Computed values

compound, case, method, remark, result
"Si(001)-2×1, otherwise covered with H, at +3.0% in-plane strain", "reaction Cl* + H* → HCl(g) (recombinative desorption) with one atom from each of two neighbouring top atoms that aren't dimerised (SiH-Cl and SiH-H), surface cell area 2.51 nm²", ωB97M-V//r2SCAN+rVV10, r2SCAN+rVV10 missed its lab check on barriers; a lower path may exist, "energy barrier 2.43 eV; Ea,rev (from adsorbed products) 1.48 eV"
"a-SiO2, surface OH number density = 4.1 per nm²", "etch step (*O)3Si(OH) + HF(g) + NH3(g) → (*O)2SiF(OH) + *OH + NH3(g) (HF breaking the Si-O back bond, with NH3 as the proton's relay), 1.45 nm² cell, Si site starting with 1.60, 1.63, 1.64 and 1.64 Å bonds to O", r2SCAN+rVV10, "this method missed its lab check on barriers; a higher saddle may lie on the way; one patch of a glass that a learned potential made; one site of one small amorphous model; the saddle covers only a later part of the step; the surface is metastable, as it has a lower form", ΔE‡ relative to the adsorbed state 0.77 eV; TS energy relative to separated reactants -1.06 eV